Computed values

| Crystal | Symmetry | System | Functional | Remark | Result |
|---|---|---|---|---|---|
| Fe2PCl | - | sheet, +1% uniaxial strain along a shortest lattice vector, other dimensions held | GGA-PBEsol | - | calculated band gap 0.00 eV |
| rhombohedral ZrHfC2 | No. 166 | biaxial ε∥ = +1%, (0001) plane | GGA-PBEsol | - | lattice parameter a 3.312 Å; unit-cell parameter c 15.97 Å; volumetric mass density 9.640 g/cc; average nearest-neighbor distance 2.325 Å; shortest bond length from C to its first coordination sphere 2.320 Å; longest C–neighbour distance in the first coordination sphere 2.341 Å |
| cubic CrN | - | -2% [111] uniaxial strain | r²SCAN | not the ground state; doubtful: the average over energy may be far from the value at the Fermi level itself, and can even change the other way | density of states within about 0.2 eV of the Fermi energy 0.393 states/eV per atom |
| HfZr2SiO8 | Cm | on the lattice of HfZr2TiO8 | r²SCAN | doubtful | hole effective mass mh* harmonically averaged over directions 8.024 m₀ |